La₂AgAuSi₂ (C2/m) by HISS (remark: doubtful: the cell and its end members may not have kept one structure) -> ΔH_mix relative to LaAuSi (P63/mmc) and LaAgSi (P63/mmc) 3.614 meV atom⁻¹